DFT results

r²SCAN+DMFT at 600 K with a fixed double counting gives orthorhombic FeWB [No. 62] a relative change in ρ at one-tenth of the assumed scattering rate of 36 % and a paramagnetic DMFT electronic thermal conductivity at 600 K of 15.4 W/m-K. r²SCAN+DMFT at 600 K with J = 1.25 eV and a fixed double counting predicts that orthorhombic Ni<sub>4</sub>CoLa [No. 65] (j: 1.25, double counting: fixed, bands: r2scan, kelvin: 600) has a relative change in ρ at one-tenth of the assumed scattering rate of 35 % and a paramagnetic DMFT electronic thermal conductivity at 600 K of 19.3 W/m-K. r²SCAN+DMFT at 600 K with a fixed double counting gives VFe3Si2 [C2/m] (double counting: fixed, bands: r2scan, kelvin: 600) a relative change in ρ at one-tenth of the assumed scattering rate of 48 %. r²SCAN+DMFT at 600 K with J = 1.3 eV and a fixed double counting predicts that rhombohedral AlFe<sub>3</sub>Y<sub>2</sub> [No. 166] (j: 1.3, double counting: fixed, bands: r2scan, kelvin: 600) has a relative change in ρ at one-tenth of the assumed scattering rate of 8 %, a DMFT-calculated S²/ρ in the PM phase at 600 K of 0.2 μW/(cm K²) and a paramagnetic DMFT electronic thermal conductivity at 600 K of 10.8 W/m-K. r²SCAN+DMFT at 600 K with a fixed double counting gives Ta3Mn2 [P4/mmm] a relative change in ρ at one-tenth of the assumed scattering rate of 88 %. r²SCAN+DMFT at 600 K with a fixed double counting predicts that rhombohedral Fe<sub>3</sub>MnZr<sub>2</sub> [No. 166] has a relative change in ρ at one-tenth of the assumed scattering rate of 17 % and a paramagnetic DMFT electronic thermal conductivity at 600 K of 13.5 W/m-K. r²SCAN+DMFT at 600 K with a fixed double counting gives cubic Al<sub>5</sub>Mn<sub>24</sub> [No. 217] a relative change in ρ at one-tenth of the assumed scattering rate of 1 % and a paramagnetic DMFT electronic thermal conductivity at 600 K of 9.4 W/m-K. r²SCAN+DMFT at 600 K with a fixed double counting gives monoclinic Ni<sub>8</sub>Co<sub>2</sub>Mn [No. 12] a relative change in ρ at one-tenth of the assumed scattering rate of 20 %, a DMFT-calculated S²/ρ in the PM phase at 600 K of 0.1 μW/(cm K²) and a paramagnetic DMFT electronic thermal conductivity at 600 K of 31.4 W/m-K. r²SCAN+DMFT at 600 K with a fixed double counting predicts that Co2FeGa [Fm-3m] has a relative change in ρ at one-tenth of the assumed scattering rate of 8 %, a DMFT-calculated S²/ρ in the PM phase at 600 K of 1.6 μW/(cm K²) and a paramagnetic DMFT electronic thermal conductivity at 600 K of 9.0 W/m-K. r²SCAN+DMFT at 600 K with a fixed double counting gives cubic Zn<sub>7</sub>Fe [No. 225] a relative change in ρ at one-tenth of the assumed scattering rate of 49 %. r²SCAN+DMFT at 600 K with a fixed double counting gives orthorhombic Ga<sub>6</sub>Fe<sub>6</sub>Hf [No. 71] a relative change in ρ at one-tenth of the assumed scattering rate of 7 % and a paramagnetic DMFT electronic thermal conductivity at 600 K of 10.1 W/m-K. r²SCAN+DMFT at 600 K with a fixed double counting gives orthorhombic NiFe<sub>2</sub> [No. 63] a relative change in ρ at one-tenth of the assumed scattering rate of 6 %, a DMFT-calculated S²/ρ in the PM phase at 600 K of 0.0 μW/(cm K²) and a paramagnetic DMFT electronic thermal conductivity at 600 K of 17.6 W/m-K.